Calculated properties

When the second transition state in the aqueous cleavage of the Si-O bond of Si(OSiH3)3-OH (a cluster model of SiO2) by water (helped by HF) (3 further explicit waters, etchant at 1 mol/L, associative path; at this point: Si-O breaks) is calculated with B3LYP-D4/C-PCM, the length of the Si–O bond to the leaving group is 2.210 angstrom and the absolute value of the imaginary frequency is 80 cm^-1. We ran LAK on r2SCAN geometries on an O atom (bonded to 1 In, 1 Ga and 1 Zn; 2.75 Å from the defect) at an O vacancy with one H 2.5 Å away (charge -1; as H on metal; the missing O was bonded to 2 In, 1 Ga and 1 Zn; the metals nearest to the vacant site are In at 1.6 Å, Ga at 1.7 Å, Zn at 2.3 Å, In at 2.6 Å and In at 3.5 Å) in amorphous phase of In-Ga-Zn-O with 2:3:1 cation stoichiometry (remark: such values missed their lab check; a learned potential made the glass; metals trap two of the electrons, and in HSE06 such forms are almost never as stable as charge +1) and found that its ¹⁷O NMR quadrupolar coupling parameter C_Q is 4.76 MHz. We ran r2SCAN+rVV10 on the band of the C-H stretch of CH bonded to two C and Ru (5 modes per cell) at the reacting site before the step O-Ru(C5H5)* + H2O → O-Ru(OH)* + CpH (earlier: RuCp2 binds at O-H and loses Cp as CpH) on hydroxylated α-cristobalite SiO₂(101) (single silanols, 4.9 OH/nm²) (simulation cell of 1.6 nm²) and found that its average length of the bonds undergoing the stretching vibration is 1.081 angstrom and its bond-projected interatomic force constant in Cartesian coordinates is 33.7 eV/Å². We ran HSE06 ΔSCF on r2SCAN+rVV10 geometries on an N atom (bonded to 2 C and Hf, and to Ti of the surface) of intact adsorbed HfCp(NMe2)3 on (001)-oriented anatase TiO₂ after surface hydroxylation (4.7 × 10¹⁴ terminal OH groups/cm²) (0.78 nm⁻² coverage) (remark: not checked against measurements; the real surface's full reconstruction is left out; at best metastable, as a reacted form is lower) and found that its N 1s binding-energy shift relative to gas-phase HfCp(NMe2)3 (N bonded to 2 C and Hf), averaged over 3 atoms of this kind is 1.06 eV. When La/Nb co-substituted Pca2₁ HfO₂ (La on 6.25% of cation sites, Nb on 6.25% of cation sites) ((001) thin film, in-plane biaxial strain 0%, one Hf₂₈La₂Nb₂O₆₄ quasirandom supercell, homogeneous ferroelectric switching along the Pbcm path in which O²⁻ penetrates the cation planes) is calculated with DFT-PBEsol (remark: the same calculation in r2SCAN+rVV10 missed its lab check; real films switch at far lower fields), the E_c,int from the path's maximum slope, forward direction is 17.5 MV/cm and the intrinsic coercive field for backward switching, from the steepest slope of the energy path is 16.8 MV/cm. When gold substituting for indium (AuIn) in zinc-blende indium(III) phosphide (charge -2, atom: P with 1 Au at 2.42 Å and 3 In at 2.52 Å, 2.4 Å from the defect) is calculated with PBEsol ΔSCF on r2SCAN geometries (remark: such values missed their lab check, which had only other elements; one k-point can split like atoms by about 0.3 eV), the ΔE_B(P 2p) relative to the perfect crystal is -0.59 eV. When the gas-phase dissociative electron attachment e⁻ + Ge(allyl)Me3 → Ge(allyl)Me2⁻ + CH3 is calculated with CCSD(T)//ωB97X-D3(BJ) (remark: not checked against measurements), the E_th (thermochemical, 0 K) is 1.99 eV. When the removal of one surface atom as Zr(g) on initially bare ZrN(100), after replacing 1.2 N per nm² by 2 O each (cell area 0.84 nm²) is calculated with rev-vdW-DF2//r2SCAN+rVV10 (remark: not checked against measurements; an upper bound), the E_rem, lowest value among the sites found, any ligands sourced from the surface is 8.80 eV. We ran BEEF-vdW on rescaled rev-vdW-DF2 geometries on inward diffusion of B at the W(100) surface (1.2 B atoms/nm², from its most stable site on the surface to that up to 2.15 Å deep) (remark: not checked against measurements; the saddle leads to a state with a displaced host atom) and found that its effective barrier for the overall process, ZPE not included is 2.47 eV. When oxygen vacancy with incorporated hydrogen near the interface between amorphous SiO₂ and the amorphous InGaZnO₄ beneath it (within non-crystalline InGaZnO₄, 3.1 Å from interface no. 2) is calculated with DFT-HSE06 (remark: one site in one model; not checked against measurements), the H binding energy relative to interstitial H 6.0 Å into a-InGaZnO₄, positive if bound, E_F at the CBM of a-InGaZnO₄ is -0.17 eV. We ran DFT-PBEsol on NiSi (MnP-type), (011) twin boundary, Sn on Ni site (one segregated atom for every 0.66 nm² of boundary) (remark: not checked against measurements) and found that its Rice-Wang strengthening energy per solute atom (positive = strengthening, negative = embrittling), solute in its most stable site on either fracture surface is -2.93 eV. We ran r2SCAN on HSE06 geometries on technetium substituting for silicon (TcSi) in 4H-silicon carbide (4H polytype, charge 0, spin 1/2, on the quasi-cubic site of Si, about C1 symmetry, nucleus: Si with 4 C at 1.87 to 1.89 Å, 3.12 Å from the atom with the most spin) and found that its local spin population from Voronoi analysis is 0.015 electrons. We ran DFT-r2SCAN on an interstitial gold atom (Auᵢ) in cubic boron arsenide (at the global minimum of its migration energy profile) (remark: not checked against measurements) and found that its lowest principal elastic dipole moment at charge +1 and E_F = E_v (positive sign: defect expands the lattice) is 17.1 eV, its intermediate principal value of the elastic dipole tensor (positive = expansive) for charge state +1, Fermi level at the VBM is 20.9 eV and its largest principal value of the elastic dipole tensor in charge state +1 with the Fermi level at the VBM (positive for lattice expansion) is 34.8 eV. When the reaction Mo(CH2CHCH2)Cp(CO)2* → Mo(CH2CHCH)Cp(CO)2* + H* on Mo(110) precovered with 11.4 O per nm² (A = 1.75 nm²) is calculated with harmonic transition-state theory on optB88-vdW//rev-vdW-DF2 (remark: the same calculation in rev-vdW-DF2 missed its lab check on clean surfaces' barriers; the layer rearranges into a higher form than its reference, and a lower one may exist; the layer has a lower arrangement that the search missed; may be too fast, as any rise to the separated fragments isn't counted), the log10 k_f(200 °C) in s⁻¹ is 9.9, the log10 k_f(300 °C) in s⁻¹ is 10.4 and the log10 k_f(400 °C) in s⁻¹ is 10.8. We ran optB88-vdW//rev-vdW-DF2 on the surface reaction Al(N(CH₃)₂)Cl(ads) → Al(N(CH₃)₂)(ads) + Cl(ads) on RuAl(110) with Al/Ru termination (remark: the same calculation in rev-vdW-DF2 missed its lab check; the top lies below the separated reactants or products) and found that its E_a from the adsorbed reactant is 0.29 eV. We ran r2SCAN+rVV10 with HSE06 band edges on iron substituting for lead (FePb) in rock-salt lead(II) selenide (Fm3̄m) (best-case growth conditions for incorporation, μ_Fe = 0 eV and μ_Pb = -0.55 eV with the elemental standard states as zero) (remark: not checked against measurements) and found that its formation energy at the VBM for charge state +1 is 0.85 eV, its formation energy at the VBM for charge state 0 is 1.04 eV and its formation energy ΔE_f with the Fermi level at the center of the bandgap is 1.04 eV.